We ran rev-vdW-DF2 on MgSnS3 (magnesium tin sulfide) (space group Cmc2_1) and found that its volume is 23.3 Å³ per atom. We ran HSE on Pb15NiS32 (lead nickel sulfide) (space group I4) and found that its formation energy is -0.31 eV per atom. We ran r²SCAN on La2MgTeSe3 (space group Pnma) and found that its shear modulus is 12 GPa and its Young's modulus is 33 GPa. We ran r²SCAN on NiAs-type MgS and found that its magnetic moment is 0.00 μB per atom. We ran HSEsol on MgAl2C2 (space group P42/nmc) and found that its computed least direct gap is 1.49 eV, its density is 2.84 g/cm³ and its energy above competing phases is 76 meV/atom. When NdPmF6 (neodymium promethium fluoride) (space group P321) is calculated with r²SCAN, the density is 6.61 g/cm³ and the energy above competing phases is 2 meV/atom. We ran HSE on Lu2ZnSe4 (lutetium zinc selenide) (space group P6_3mc) and found that its computed least direct gap is 1.74 eV and its computed band gap with spin-orbit coupling is 1.56 eV. When BaPaReN4 (barium protactinium rhenium nitride) (space group P4/nmm) is calculated with r2SCAN+rVV10, the density is 10.04 g/cm³, the energy above competing phases is 59 meV/atom, the cohesive energy is 6.28 eV/atom and the states at Fermi level is 0.50 per eV per atom. When Lu3AlO6 (lutetium aluminum oxide) (space group R-3) is calculated with r²SCAN, the volume is 12.4 Å³ per atom. When the (0001) surface of Ni3GaTe2 (space group P63/mmc) is calculated with learned potential, on a structure that it relaxed and DFT didn't, the adsorption energy of COOH by a learned potential, on a structure that it relaxed and DFT didn't is -0.32 eV, the adsorption energy of HCOO by a learned potential, on a structure that it relaxed and DFT didn't is -0.98 eV and the adsorption energy of COOH less that of HCOO by a learned potential, on a structure that it relaxed and DFT didn't is 0.66 eV. We ran PBEsol against the same mixture relaxed again on Ti5Ta3N8 (titanium tantalum nitride) (space group Im-3m) (compare: mixture) and found that its energy in PBEsol above the mixture of its competing phases is 78 meV per atom. When Li3AlN2 (lithium aluminum nitride) (space group Ia-3) is calculated with r2SCAN+rVV10, the magnetic moment is 0.00 μB per atom. When Dy31SbO48 (space group R3) is calculated with r²SCAN (remark: 4f moments left out), the magnetic moment is 0.00 μB per atom. When Sc4V6C9 (space group Cm) (no spin) is calculated with r²SCAN, the formation energy is -0.58 eV per atom. When Zn15Ni13Al2O30(OH)2 (space group Cm) is calculated with r2SCAN+U, the magnetic moment is 0.03 μB per atom. We ran r2SCAN+D4 on Al5SbSi2Te4 (space group C2/m) and found that its density is 3.90 g/cm³ and its energy above competing phases is 48 meV/atom. We ran r²SCAN on a Be4GeSi2BC3N(10-11) slab (space group R3m) (remark: may be polar) and found that its surface energy is 2.15 J/m². When the Ta-W-Mo compound Ta2W4Mo3 (space group P3m1) is calculated with r²SCAN, the formation energy is -0.12 eV per atom. When the (10-1) surface of CuMoO4-III (space group P-1) is calculated with r²SCAN, the surface energy is 0.64 J/m². We ran r2SCAN+rVV10 on the (011) surface of NiRhBi4 (space group P21/c) (no spin) and found that its surface energy is 0.87 J/m². When Cs3InO3 (cesium indium oxide) (space group C2/m) is calculated with r²SCAN, the volume is 25.3 Å³ per atom. When a PbMgAl2Mo3O11(10-10) slab (space group P6_3mc) is calculated with r²SCAN (remark: may be polar), the surface energy is 1.71 J/m². When KNbO3 (perovskite, Amm2) is measured, the bulk modulus is 138 GPa. We ran r²SCAN on KNbO3 (potassium niobium oxide) (space group P2/c) and found that its bulk modulus is 47 GPa. We ran HSE06+D3 on InAl3Sb4 (indium aluminum antimonide) (space group I-42m) and found that its computed least direct gap is 1.77 eV, its computed band gap with spin-orbit coupling is 1.37 eV, its density is 4.84 g/cm³ and its energy above competing phases is 2 meV/atom. We ran HSE on RbBaSrYTi4O12 (space group P2/c) and found that its computed least direct gap is 5.98 eV, its computed band gap with spin-orbit coupling is 5.89 eV, its density is 4.02 g/cm³ and its energy above competing phases is 30 meV/atom. When BiSbTe (space group Pnma) is calculated with r2SCAN+rVV10, the computed band gap is 0.00 eV. When a (001) slab of Mn-Rh-Au-Sn compound Mn5Rh4Au4Sn (space group P4/nmm) is calculated with r²SCAN, the adsorption energy of H by r2SCAN is 0.04 eV, the adsorption energy of O by r2SCAN is 1.69 eV and the adsorption energy of H less that of O by r2SCAN is -1.65 eV. We ran r2SCAN+rVV10 on Cd3GeTe4 (space group I-42m) and found that its density is 5.39 g/cm³, its energy above competing phases is 117 meV/atom and its cohesive energy is 2.55 eV/atom. We ran r²SCAN on Zr25Te48 (zirconium telluride) (space group P-31m) and found that its shear modulus is 18 GPa and its Young's modulus is 43 GPa. We ran r²SCAN on BaThO3 (space group Pnma) and found that its formation energy is -3.63 eV per atom. When K8Hg2In5VTe16 (space group P-42m) is calculated with r2SCAN+rVV10, the formation energy is -0.78 eV per atom. When the Hf-Mn-Bi compound Hf4Mn7Bi4 (space group P-3m1) is calculated with r²SCAN, the bulk modulus is 42 GPa.